DFT results

According to HSE06 hybrid DFT, SrHgIn2Ge (I4mm) has a mean atomic volume of 26.9 Å3/atom.